formula; system; method; remark; solution energy at the most stable site (per atom, from triplet O2 gas) [eV]
an extra O atom in amorphous Ta50N32O18; in one cell, at the most stable site, with nearby atoms Ta 2.10, Ta 2.12, Ta 2.16, Ta 2.18 Å away, without zero-point energy; RPBE on rescaled r2SCAN geometries; "not checked against measurements; the glass itself settled at a site, which makes this unsure; a most stable site has a host atom moved to another place, and a lower one may have been missed; a learned potential made the glass"; -3.83